Computed values

1. low-density amorphous structure of InGaZnO4 at 5.24 grams per cubic centimetre, In atom (bonded to 5 O at 2.05 to 2.20 Å) (the higher in coupling of 2 such), quenched structure 1, no defects: r²SCAN (remark: such values missed their lab check, which had only other elements; a learned potential made the glass) ¹¹⁵In nuclear quadrupole coupling constant (C_Q) 167 MHz, asymmetry ηQ of the quadrupole coupling tensor 0.63